DFT results

| formula | symmetry | case | theory | result |
|---|---|---|---|---|
| NiSbO2 | C2221 | no spin | DFT (r2SCAN) | density of states within about 0.4 eV of the Fermi level 0.622 states/eV per atom; energy relative to the ferromagnetic start 564.2 meV per Ni atom |
| trigonal NiTi | P-3, no. 147 | +2% (0001) biaxial strain, out-of-plane dimension fixed | hybrid DFT (HSE06) | density of states within about 0.4 eV of the Fermi level 0.660 states/eV per atom |